DFT results

We ran r²SCAN+rVV10 on monoclinic MoSeTe in No. 8 (remark: doubtful) and found that its mean electron mass is 0.61 electron masses.

We ran GGA-PBEsol on Mg4OF6 in P42/nmc and found that its mean electron mass is 0.47 electron masses.

When tetragonal InTlAg2I4 in No. 97 is calculated with LDA, the mean electron mass is 0.36 electron masses.

When SiGe5N8 in R-3m is calculated with LDA, the mean electron mass is 0.40 electron masses.